Calculated properties

formula  space group  functional  formation enthalpy [eV atom⁻¹]  lab value
CsSc15In14Hf6Se42  R-3  r2SCAN+rVV10  -1.42  -
Mn10Si9BN20  I-4  r2SCAN  -0.99  -
LuSc2SbO7  Cmcm  r2SCAN  -3.17  -
zirconium(II) chloride (ZrCl2)  P63/mmc  HSE06+D3  -1.94  ZrCl2 (phase not stated): formation enthalpy = -502 kJ/mol (298.15 K)